First-principles data

[r2SCAN] tetragonal Ti3Ni12Zn (P4/mmm, no. 123): ρ × λ (worst axis) = 98.8 ×10⁻¹⁶ Ω m², current spin polarization = 2 %
[r2SCAN] Ba2MgAu3Al4 (P-4m2): ρ × λ (worst axis) = 35.6 ×10⁻¹⁶ Ω m²